{"formula": "a single Fe adatom on bare MgO(100)", "xc": "r²SCAN+rVV10", "shortest adatom–O bond length at the saddle point of the hop with the lowest activation energy [Å]": 2.31, "height above the topmost atom of the clean surface at the saddle point of the lowest-barrier hop [Å]": 1.90, "Bader charge at the saddle point of the lowest-barrier hop [e]": -0.05, "Hirshfeld spin moment (absolute value) of the diffusing adatom at the top of the lowest hopping barrier [Bohr magnetons]": 3.83}